Computed values

## dimerized Si(100) (2×1) with a monolayer of H, one on each dimer atom, surface Si atom (bonded to H and 2 Si, and to O of the adsorbate; level with the adsorbate-free surface's top heavy atom) beside reacted AlMe2(OiPr) (inserted into a surface Si-Si bond), surface coverage 0.85 nm⁻²
HSE06 ΔSCF on r2SCAN+rVV10 geometries results
remark: its lab check passed, but had no case like this; other products may be lower
silicon 2p3/2 ionisation energy referred to the adsorbate-free surface's vacuum level after calibration against a single measured line: 105.36 eV
Si 2p3/2 binding energy shift relative to the substrate peak: 1.45 eV

## CHNH(a) → CH(a) + NH(a) on the platinum (111) surface
harmonic transition-state theory on optB88-vdW//rev-vdW-DF2 results
remark: the same calculation in rev-vdW-DF2 missed its lab check on barriers
log10 k_fwd (s⁻¹) at 200 °C: -6.2
log10 k_fwd (s⁻¹) at 300 °C: -2.9
log10 k_fwd (s⁻¹) at 400 °C: -0.6
log₁₀(k_−1/s⁻¹), reverse step, per site with θ = 1 for each reacting adsorbate, T = 300 °C: -4.9

## L12 scandium trialuminide (space group Pm-3m), yttrium dopant on a scandium site
RPBE results
remark: not checked against measurements
diagonal component of the isotropic elastic dipole tensor, P_11 = P_22 = P_33 (positive for lattice expansion): 4.2 eV

## F atom transfer from adsorbed TiF3 to the Al-terminated Al3Ti(110) surface, leaving TiF2*
harmonic transition-state theory on r2SCAN+rVV10//rev-vdW-DF2 results
remark: the same calculation in rev-vdW-DF2 missed its lab check on barriers
log₁₀(k_−1/s⁻¹), reverse step, per site with θ = 1 for each reacting adsorbate, T = 300 °C: 11.6

## amorphous Si3N4 surface with 4.3 F atoms and 4.3 NH groups per nm², reaction F* + MoCl5 → Cl* + MoFCl4, A = 1.16 nm² per cell
r2SCAN+rVV10 results
remark: its edge-sharing tetrahedra may be unusually reactive; one patch of a glass that a learned potential made; the slab has a lower form
newly formed Cl-Si bond length in the product: 2.08 Å

## MgO (space group Fm-3m), (110) surface, 16.3 Å slab, relaxed in the 1×1 cell, cut between atomic planes 1.48 Å apart, with Mg and O outermost on both sides, for the Mg atom 1.36 Å below the outermost atom
r²SCAN results
z − z_bulk (z along the outward surface normal): 0.08 Å
lateral atomic relaxation from the bulk-truncated position: 0.00 Å
Bader effective charge Q: 1.66 e
closest Mg-O contact: 2.015 Å

## gas-phase reaction CH3CH(CH3)OH → CH3CHCH2 + H2O
PBE0-D3(BJ) results
remark: the same calculation in ωB97M-V missed its lab check on main-group barriers
ΔH‡(298 K), single step: 260.1 kJ mol⁻¹
entropy of activation at 298 K and 1 bar for a single step: 1 J/(mol K)

## α-cristobalite SiO2(101) surface with 4.9 single silanol groups per nm², surface O atom (bonded to Si, and to Si of the adsorbate; 0.1 Å above the adsorbate-free surface's top heavy atom) beside the adsorbed product of the step O-H* + SiHCl3 → O-SiHCl2* + HCl, surface coverage 0.61 nm⁻²
r2SCAN on r2SCAN+rVV10 geometries results
remark: the product may have lower forms
net Bader charge of the oxygen atom in the ground state: -1.62 e
Q_Bader of O (final state, incl. core-hole charge): -0.91 e

## gas-phase reaction Pt(MeCp)(CH3)3 → Pt(CH3)2 + cyclo[C(CH3)CHCH(CH3)CHCH]
PBE0-D3(BJ) results
remark: the same calculation in ωB97M-V missed its lab check on main-group barriers
ΔH‡(298 K), single step: 193.3 kJ mol⁻¹
entropy of activation at 298 K and 1 bar for a single step: -3 J/(mol K)

## Mo(110) slab with a p(2×1) array of O adatoms in threefold-coordinated hollows (½ monolayer), C atom (bonded to 2 H and C, and to 3 Mo of the surface) of intact adsorbed C2H4, surface coverage 0.89 nm⁻²
r2SCAN ΔSCF on r2SCAN+rVV10 geometries results
remark: not checked against measurements; a bond of the surface opens
binding-energy shift ΔE_B of the C 1s level from that of C bound to 2 H and one C in gaseous C2H4 after addition of the adsorbate-free surface's work function φ: -1.77 eV
initial-state term of ΔE_B(C 1s) relative to C bonded to 2 H and C in gaseous C2H4 (adsorbate-free work function φ added to the surface E_B): 1.81 eV
final-state contribution to the C 1s core-level shift relative to C bonded to 2 H and C in gas-phase C2H4 after adding the work function of the adsorbate-free surface: -3.58 eV

## hydroxylated α-phase Al2O3(0001) with 15.3 bridging OH per nm², after adsorbing 1.5 HCl per nm², removal of one surface atom as H2O(g), surface area of 1.37 nm² per cell
rev-vdW-DF2//r2SCAN+rVV10 results
remark: not checked against measurements; an upper bound
E_rem, lowest value among the sites found, any ligands sourced from the surface: 1.25 eV

## H elimination from adsorbed cyclo[CH2CH2CH2CH2CH2] to adsorbed cyclo[CH2CH2CH2CH2CH] plus adsorbed H on the Al-terminated RuAl(100) surface
RPBE//rev-vdW-DF2 results
remark: the reactant is unbound in this method, so this means little
activation energy (E_a) relative to the adsorbed reactant state: 1.55 eV